GGA-PBEsol predicts that the band of the symmetric C-H stretch of CH3 bonded to Al (2 modes per cell) at the reacting site after the step O-SiMe3* + AlMe3 → O-AlMe2* + SiMe4 (earlier: SiMe3(NMe2) binds at O-H and loses NMe2 as HNMe2) on α-cristobalite SiO2(101) surface with 4.9 single silanol groups per nm² (in-plane cell area of 1.6 nm²) (remark: such values missed their lab check in r2SCAN+rVV10; the product may have lower forms) has an intensity-weighted band centre (harmonic) of 2919 cm⁻¹.

HSE06 ΔSCF on r²SCAN+rVV10 geometries predicts that a surface Hf atom (bonded to 6 O, and to Br of the adsorbate; 1.9 Å below the adsorbate-free surface's top heavy atom) beside reacted HBr (split into Br (on Hf) and H (on O)) on hydroxylated monoclinic (-111) HfO2 with surface densities of 2.3 × 10¹⁴ cm⁻² terminal OH, 2.3 × 10¹⁴ cm⁻² bridging OH and 2.3 × 10¹⁴ cm⁻² H2O (adsorption density 0.76 nm⁻²) (remark: its lab check passed, but had no case like this; other products may be lower; less sure for a transition metal in a compound) has a Hf 4f7/2 BE shift from the substrate signal of 0.18 eV.